Relaxed structures from a DFT study of cleavage through a sheet of B on Ga sites in the (10-10) plane of GaN (P63mc); wurtzite structure, 1.51 B per nm² or 1 per 4 primitive cells of the plane, neutral cell, cut between atomic planes 1.84 Å apart, with Ga and N outermost on both sides

They can include metastable forms, forms that only their symmetry keeps from distorting, and reference structures, such as a clean host or a free molecule. Many lattices were held, and may come from another functional. Learned potentials proposed many of the starting structures, and made any amorphous part.

A slab (1 B, 31 Ga and 32 N atoms), relaxed in r2SCAN with the first 16 atoms held:
64
Lattice="6.3748 -5.1918 0 6.3748 5.1918 0 0 0 21.7" pbc="T T F"
N 6.375 -4.552 9.93
Ga 3.187 -2.597 9.93
Ga 6.375 -2.597 9.93
N 3.187 0.64 9.93
N 6.375 0.64 9.93
N 9.562 0.64 9.93
Ga 3.187 2.595 9.93
Ga 6.375 2.595 9.93
N 3.187 -1.956 11.771
N 6.375 -1.956 11.771
N 9.562 -1.956 11.771
Ga 0 -0.001 11.771
Ga 3.187 -0.001 11.771
Ga 6.375 -0.001 11.771
Ga 9.562 -0.001 11.771
N 6.375 3.235 11.771
N 3.187 -1.961 6.283
N 6.375 -1.961 6.283
N 9.562 -1.961 6.283
N 6.375 3.231 6.285
Ga 3.187 -0.164 6.522
Ga 6.375 -0.164 6.521
Ga 9.562 -0.164 6.522
Ga 6.375 5.028 6.523
Ga 4.781 -2.583 7.079
Ga 7.969 -2.583 7.079
Ga 4.781 2.609 7.08
Ga 7.969 2.609 7.08
N 1.594 0.658 7.153
N 4.781 0.658 7.153
N 7.968 0.658 7.153
N 11.156 0.658 7.153
N 4.781 -1.97 9.022
N 7.969 -1.97 9.022
N 4.781 3.223 9.025
N 7.969 3.223 9.025
Ga 1.593 -0.023 9.056
Ga 4.78 -0.024 9.055
Ga 7.969 -0.024 9.055
Ga 11.156 -0.023 9.056
Ga 4.802 -2.623 12.644
Ga 7.947 -2.623 12.644
N 1.6 0.629 12.643
N 11.15 0.629 12.643
N 4.784 0.618 12.694
N 7.966 0.618 12.694
Ga 4.778 2.572 12.662
Ga 7.972 2.572 12.662
N 5.019 -2.021 14.587
N 7.73 -2.021 14.587
Ga 4.829 -0.024 14.642
Ga 7.921 -0.024 14.642
Ga 1.586 0.091 14.577
Ga 11.163 0.091 14.577
N 4.75 3.309 14.576
N 8 3.309 14.576
B 6.375 -2.77 14.885
N 6.375 -4.162 15.105
Ga 3.099 2.452 15.172
Ga 6.375 2.466 15.171
Ga 9.65 2.452 15.172
N 3.201 0.643 15.373
N 9.548 0.643 15.373
N 6.375 0.685 15.439

A periodic cell of the crystal with a sheet of the guest (1 B, 31 Ga and 32 N atoms), relaxed in r2SCAN with its height free:
64
Lattice="6.3748 -5.1918 0 6.3748 5.1918 0 0 0 10.9367" pbc="T T T"
N 6.376 -2.049 0.643
Ga 6.376 -5.123 0.869
N 3.185 -1.956 0.908
N 9.567 -1.956 0.908
Ga 6.376 -0.06 0.851
Ga 3.193 -0.004 0.903
Ga 9.56 -0.004 0.903
N 6.376 3.289 0.898
Ga 4.804 -2.604 1.743
Ga 7.948 -2.604 1.743
N 1.601 0.642 1.805
N 4.805 0.625 1.793
N 7.948 0.625 1.793
N 11.152 0.642 1.805
Ga 4.793 2.595 1.804
Ga 7.96 2.595 1.804
N 4.799 -1.962 3.596
N 7.953 -1.962 3.596
Ga 1.596 -0.006 3.635
Ga 4.787 -0.005 3.631
Ga 7.965 -0.005 3.631
Ga 11.156 -0.006 3.635
N 4.775 3.229 3.649
N 7.978 3.229 3.649
N 6.376 -4.558 4.543
Ga 6.376 -2.602 4.536
N 3.192 0.632 4.55
N 6.376 0.639 4.548
N 9.561 0.632 4.55
Ga 3.209 -2.602 4.554
Ga 9.543 -2.602 4.554
Ga 6.376 2.591 4.557
N 3.223 -1.967 6.415
N 6.376 -1.952 6.366
N 9.529 -1.967 6.415
Ga 3.193 -0.006 6.389
Ga 6.376 0 6.378
Ga 9.559 -0.006 6.389
N 6.376 3.225 6.394
Ga 6.376 5.182 6.374
Ga 4.836 -2.607 7.342
Ga 7.916 -2.607 7.342
N 1.591 0.639 7.28
N 4.785 0.625 7.308
N 7.967 0.625 7.308
N 11.162 0.639 7.28
Ga 4.773 2.593 7.308
Ga 7.979 2.593 7.308
Ga 4.823 -0.051 9.136
Ga 7.929 -0.051 9.136
Ga 1.576 0.067 9.129
Ga 11.177 0.067 9.129
N 4.758 3.284 9.131
N 7.994 3.284 9.131
N 5.01 -2.045 9.245
N 7.743 -2.045 9.245
N 6.376 -4.28 10.013
Ga 3.245 -2.598 10.023
B 6.376 -2.599 10.025
Ga 9.508 -2.598 10.023
N 3.211 0.633 10.006
N 9.542 0.633 10.006
N 6.376 0.68 10.012
Ga 6.376 2.613 10.019
